DFT results

According to PET-OMat-S (machine-learned potential), TiTaIrNi5 in Pmm2 (remark: without LO-TO splitting) has a highest zone-center phonon frequency of 263 cm⁻¹.
At the DFT (r2SCAN) level, cubic CaLaAuCu in F-43m (remark: without LO-TO splitting) shows a highest zone-center phonon frequency of 176 cm⁻¹.
At the rev-vdW-DF2 level, hexagonal InSeBr in P63mc (remark: without LO-TO splitting) shows a highest zone-center phonon frequency of 209 cm⁻¹.
According to DFT-PBEsol, Mn5Rh in P4/mmm (remark: without LO-TO splitting) has a highest zone-center phonon frequency of 266 cm⁻¹.
According to PET-OMat-S (machine-learned potential), rhombohedral GaAl4N2As3 in R3m (remark: without LO-TO splitting) has a highest zone-center phonon frequency of 687 cm⁻¹.
According to PET-OMAD-S (machine-learned potential), Mg3STe2 in P3m1 (remark: without LO-TO splitting) has a highest zone-center phonon frequency of 363 cm⁻¹.
According to DFT-PBEsol, orthorhombic FePt2Mn in Pmmm (remark: not the ground state; without LO-TO splitting) has a highest zone-center phonon frequency of 251 cm⁻¹.
At the MACE-MPA-0 (machine-learned potential) level, Ge4Sn2STe5 in P3m1 (remark: without LO-TO splitting) shows a highest zone-center phonon frequency of 207 cm⁻¹.
According to DFT-PBEsol, ZnSnP14 in Pnma (+3% uniaxial strain along [010]) (remark: without LO-TO splitting) has a highest zone-center phonon frequency of 456 cm⁻¹.
According to DFT-PBEsol, SnSi7 in I-42m (on the lattice of GeSi7) (remark: without LO-TO splitting) has a highest zone-center phonon frequency of 535 cm⁻¹.
At the PET-MAD-S 1.6 (machine-learned potential) level, monoclinic Hf2Ta3As4 in Cm (remark: without LO-TO splitting) shows a highest zone-center phonon frequency of 255 cm⁻¹.
At the PET-OMAD-S (machine-learned potential) level, Sn6SSe3Te2 in P3m1 (remark: without LO-TO splitting) shows a highest zone-center phonon frequency of 190 cm⁻¹.
According to PET-MAD-S 1.6 (machine-learned potential), trigonal HfZr3Ti3Ga in P3m1 (remark: without LO-TO splitting) has a highest zone-center phonon frequency of 231 cm⁻¹.
At the EAM (force field) level, tetragonal AuPd4 in I4/mmm (remark: without LO-TO splitting) shows a highest zone-center phonon frequency of 197 cm⁻¹.
According to SevenNet-l3i5 (machine-learned potential), rhombohedral PdAu2In4 in R-3m (remark: without LO-TO splitting) has a highest zone-center phonon frequency of 150 cm⁻¹.
At the PET-OMat-S (machine-learned potential) level, tetragonal Ti2Mn2Ir2AlGe in P-4m2 (remark: without LO-TO splitting) shows a highest zone-center phonon frequency of 378 cm⁻¹.
At the PET-OMat-S (machine-learned potential) level, orthorhombic Mn2Hg5Ga in Pbam (remark: not the ground state; without LO-TO splitting) shows a highest zone-center phonon frequency of 238 cm⁻¹.
At the DFT-PBEsol level, cubic NaLaTa2O6 in Fm-3m (remark: without LO-TO splitting) shows a highest zone-center phonon frequency of 845 cm⁻¹.
At the DFT (r2SCAN) level, orthorhombic SrPb2Te3 in Immm (remark: without LO-TO splitting) shows a highest zone-center phonon frequency of 139 cm⁻¹.
According to PET-OMat-S (machine-learned potential), orthorhombic Au2CdPbS4 in Pmn21 (remark: without LO-TO splitting) has a highest zone-center phonon frequency of 350 cm⁻¹.
According to PET-MAD-S 1.6 (machine-learned potential), TaNb2VN4 in Pmm2 (remark: without LO-TO splitting) has a highest zone-center phonon frequency of 761 cm⁻¹.
At the DFT (LDA) level, tetragonal Sr3Al in P4/mmm (remark: without LO-TO splitting) shows a highest zone-center phonon frequency of 192 cm⁻¹.
At the PET-OMat-S (machine-learned potential) level, tetragonal Mo4Ir in I4/m (remark: without LO-TO splitting) shows a highest zone-center phonon frequency of 232 cm⁻¹.
At the PET-OMat-S (machine-learned potential) level, tetragonal MgPdAu6 in I4/mmm (remark: without LO-TO splitting) shows a highest zone-center phonon frequency of 233 cm⁻¹.